First-principles data

Within PBEsol on rescaled r2SCAN geometries, cleavage through a sheet of Mo on Al sites in the (111) plane of Al (Fm-3m) (3.63 Mo per nm² or 1 per 4 primitive cells of the plane, neutral cell, cut between atomic planes 2.30 Å apart) (remark: not checked against measurements) is found to have a relaxed work of separation W_sep (both surfaces combined) of 2.28 J/m2.

Cleavage along a (111) plane doped with Ta at Cu sites in copper (#225) (Ta coverage 4.52 atoms nm⁻² or 1 per 4 primitive 1×1 cells, no net cell charge, cleavage through a 2.06 Å interlayer gap) was studied in PBEsol on rescaled r2SCAN geometries (remark: not checked against measurements), where its relaxed work of separation W_sep (both surfaces combined) equals 3.36 J/m2.